DFT results

Formula	Space group	Method	Remark	Formation energy [eV/atom]
tetragonal MnRu₂Ta	P4/mmm	DFT-HSE06	-	-0.48
orthorhombic Fe₃Se	Cmcm	DFT-r2SCAN	-	0.10
ZnLaNi2As2	P-3m1	r2SCAN+rVV10	-	-0.75
tetragonal Br₂Cl₄Rb₂Se	I4/mmm	rSCAN	-	-1.24
tetragonal BaCaO₈W₂	I4̄	DFT-PBEsol	-	-2.67
orthorhombic Ga₅Ti₃	Pmmm	TM	-	-0.56
orthorhombic MoSi₂Ta₃	Cmmm	PET-OMAD-S (machine-learned potential)	-	-0.27
trigonal Al₃HfMnTiZr	P3m1	SCAN	doubtful: it includes the strain energy of another functional's geometry	-0.37
monoclinic Ba₂Cu₂HfSSe₄	Cm	DFT-PBEsol	-	-1.34
tetragonal AgGaHf₄	I422	DFT-r2SCAN	-	-0.16
tetragonal CoIrNiTa	I4̄m2	DFT-PBEsol	-	-0.35
trigonal C₆HfTi₅	P3̄m1	DFT-HSE06	doubtful: it includes the strain energy of another functional's geometry	-1.00
tetragonal CuRh₃	P4/mmm	PET-OMAD-S (machine-learned potential)	-	0.04
tetragonal Cl₄CuGa	I4̄	DFT-r2SCAN	-	-1.11
monoclinic Ga₃InSb₄	Pm	DFT (LDA)	doubtful: it includes the strain energy of another functional's geometry	-0.11
BeAu2GeO4	I-4	SevenNet-0 (machine-learned potential)	-	-1.06